Simulation summary

crystal  symmetry  system  functional  remark  result
Ru(CO)₄ adsorbed on the Ru(0001) surface precovered with 5.9 × 10^14 O atoms/cm²  -  1.02 nm² cell  optB88-vdW//rev-vdW-DF2  the same calculation in rev-vdW-DF2 missed its lab check on clean surfaces; a ligand is bound by another atom than usual; an adsorbed state may be short-lived; it may split as it lands  ΔE_ads relative to the clean surface (positive = weaker adsorption) 0.95 eV
cubic yttria  Ia-3  Ge dopant on an Y site neighboring an O vacancy defect, charge 0, spin 1/2, on the Y site with 6 O at a mean 2.28 Å, about C1 symmetry, nucleus: Ge with 2 O at 1.92 Å, part of the defect and with the most spin  PBEsol on HSE06 geometries  this charge is never the stable one  germanium-73 quadrupole coupling constant (QCC) 32.4 MHz; net spin within the atom's Voronoi cell 0.351 electrons
the reaction Mo(N(CH3)2)4(g) + 4 NH3(g) → Mo(s) + 8 HCN(g) + 14 H2(g)  -  -  r²SCAN+rVV10//rev-vdW-DF2  this method missed its lab check, putting depositions too far uphill  ZPE-uncorrected reaction energy (electronic energies only) 18.45 eV; Gibbs free energy of reaction at 200 °C and 1 bar partial pressure of each gas 4.22 eV; Gibbs free energy of reaction at 300 °C and 1 bar partial pressure of each gas 1.94 eV; Gibbs free energy of reaction at 400 °C and 1 bar partial pressure of each gas -0.37 eV
OH-terminated α-cristobalite SiO₂(101) with 4.9 single Si-OH groups per nm²  -  band of the O-H stretch of weakly hydrogen-bonded OH bonded to Si (the lower in wavenumber of 2 such; one mode per cell) at the reacting site after the step Mg-O-H* + HfCl4 → Mg-O-HfCl3* + HCl (earlier: MgCp2 binds at O-H and loses Cp as CpH, then H2O replaces the grafted group's Cp with OH, releasing CpH), 1.6 nm² cell  rev-vdW-DF2  not checked against measurements; the product may have lower forms  absolute IR intensity A per cell (E-field perpendicular to the surface) 230 km/mol
organosilicate glass (SiCOH) with CH2 as a quarter of its bridges (modelled as Si32C16O48H32)  -  reaction Si-C + H2S → Si-SH + H-C of one molecule with one Si-C bond, mean over 3 typical bonds  r²SCAN on r²SCAN+rVV10 geometries  barely checked against measurements; the glass is a bond-switching model; probably about 0.2 eV too low, to judge by coupled cluster on molecules  TS energy (relative to the isolated molecule and bare glass) 2.73 eV; activation energy relative to the molecule's lowest-energy state next to the bond 2.97 eV
hexagonal gallium(III) nitride  -  Mn dopant on a Ga site neighboring a N vacancy defect, charge -1, spin 2, about C1 symmetry, nucleus: Mn with 3 N at 2.10 to 2.14 Å, part of the defect and with the most spin  r²SCAN on HSE06 geometries  may be spin-contaminated  net spin within the atom's Voronoi cell 4.123 electrons
a free-standing (100) film of 6 cation layers cut from polar orthorhombic (Pca21) Hf0.5Zr0.5O2  -  polar axis c, Hf and Zr in alternate planes, 1×2 cell, bare, doped with 2 In for Hf and 1 O vacancy per 51 Å² cell, dopants in the second cation layer at the face with the lower vacuum level before doping  r²SCAN+rVV10  not checked against measurements  energy of solution per In ion, bixbyite In₂O₃ taken up, monoclinic HfO₂ given off 0.705 eV per In; doping-induced change in the work function difference between faces (initially higher vacuum-level face minus initially lower) -0.19 eV
tantalum mononitride  P-6m2  vacancy-mediated migration of Au, on N's site, paired with a vacancy of N  RPBE on r²SCAN geometries  not checked against measurements; activation energies built on it missed their lab check  migration barrier within the (001) plane 3.95 eV; upper-bound activation energy for migration in three dimensions 4.11 eV; peak energy of the highest impurity–vacancy exchange step, measured from the most strongly bound impurity–vacancy pair 1.48 eV
beta-silicon nitride  -  Al dopant on a Si site neighboring a N vacancy defect, on the N site with 3 Si neighbours at a mean 1.73 Å, net spin 1 μB at charge +1 and 0 μB at charge 0  DD-r²SCAN  one charge is never the lowest (negative U); from an extrapolated curve; such values missed their lab check  energy released on relaxing charge state +1 from the equilibrium geometry of charge state 0 to its own 1.46 eV; Huang–Rhys factor in charge state +1, starting from the geometry of charge state 0 40
the aqueous equilibrium [MoO2(HPO4)(OH)(H2O)2]⁻ ⇌ [MoO3(HPO4)]²⁻ + 2 H2O + H⁺  -  ligand, in any protonation state: phosphate  ωB97M-V/SMD//B3LYP-D4 with no outer waters and a literature proton hydration energy  this method missed its lab check; the method's mean absolute error on like measurements is 4.1 log units  acid ionization constant (pK_a) at 25 °C 0.5; standard Gibbs energy of reaction (Δ_rG°) at 25 °C 2.9 kJ/mol
gas-phase dissociative ionization e⁻ + Ti(NMe2)4 → Ti(NMe2)3 + NMe2⁺ (rearranged) + 2 e⁻  -  -  PBE0-D3(BJ)//ωB97X-D3(BJ)  not checked against measurements  thermodynamic threshold energy at 0 K 9.14 eV
the reaction AlI3* → AlI2* + I* on Al/Sc-terminated Al3Sc(111) precovered with 3.0 (Cp) per nm²  -  2.03 nm² cell  rev-vdW-DF2  this method missed its lab check on clean surfaces' barriers; may include a further rebuilding of the surface; any barrier to entering the layer is left out  TS energy vs. gas-phase reactant -0.61 eV
a free-standing (101) film of 6 cation layers cut from anatase (I41/amd) TiO2  -  2×1 cell, bare, doped with 1 N for O and 1 F for O per 39 Å² cell, dopants in the middle layers  r²SCAN+rVV10  not checked against measurements  mean doping-induced bond-vector change in cation layer 1 from the surface, averaged over both faces 0.01 angstrom; mean doping-induced bond-vector change in cation layer 2 from the surface, averaged over both faces 0.02 angstrom; mean doping-induced bond-vector change in cation layer 3 from the surface, averaged over both faces 0.08 angstrom
indium gallium oxide (amorphous, 2 In per 1 Ga)  -  O atom (of those within 4 Å) whose 1s level changes most at an O vacancy (charge +2)  LAK ΔSCF on r²SCAN geometries  not checked against measurements; a learned potential made the glass; without the cell's charged background, about 0.2 eV higher per unit of positive charge; some sites aren't minima in HSE06; some sites include a lasting rearrangement of the glass  average O 1s chemical shift from the mean oxygen binding energy in the defect-free film (35 sites) 0.30 eV; lowest O 1s core-level shift among 35 sites, relative to the mean O 1s binding energy of the defect-free film -1.02 eV; O 1s chemical shift with respect to the average O 1s binding energy in the defect-free film, highest of 35 sites 1.30 eV; ΔBE(O 1s) vs. the defect-free film's O mean, avg. of the 11 sites bonded to 2 In + 1 Ga 0.17 eV; ΔBE(O 1s) vs. the defect-free film's O mean, avg. of the 7 sites bonded to 2 In + 2 Ga 0.49 eV; O 1s XPS binding-energy shift from the element's average in the defect-free film (mean over the 5 sites 3-fold coordinated by In) 0.26 eV
amorphous In-Ga-Zn oxide (In:Ga:Zn = 1:2:1)  -  O atom (bonded to 2 Ga and 1 Zn; to 3 Ga without the defect; 2.60 Å from the defect) at an O vacancy with one H 2.4 Å away (charge -1; as H on metal; the missing O was bonded to 3 Ga; the metals nearest to the vacant site are Ga at 1.4 Å, Zn at 2.0 Å, Ga at 2.3 Å, Zn at 3.0 Å and Ga at 3.2 Å)  LAK on r²SCAN geometries  such values missed their lab check; a learned potential made the glass; metals trap two of the electrons, and in HSE06 such forms are almost never as stable as charge +1  ¹⁷O quadrupolar coupling constant C_Q 4.18 MHz
solution-phase Si-Si bond oxidation of SiH₂(OH)-SiH₃ (Si cluster model, oxidizer: H₂SO₅, solvent: water)  -  3 further explicit waters, etchant at 1 mol/L, its parts already together, multistep oxidation  r²SCAN-D4/SMD//B3LYP-D4  this method missed its lab check  G(reactant complex) − G(separated reactants) at 25 °C 13.3 kJ/mol; Gibbs free energy of the first transition state (Si-O bond formation and H transfer) relative to the separated reactants at 25 °C 53.4 kJ/mol; free energy ΔG of the reaction intermediate referenced to infinitely separated reactants (adduct, 25 °C) 44.5 kJ/mol; relative free energy ΔG of transition state 2 (2 H transfers accompanying Si–O formation and rupture of Si–Si and O–O) at 25 °C with the separated reactants taken as zero 46.5 kJ/mol; ΔG(separated reactants → product complex) at 25 °C -509.3 kJ/mol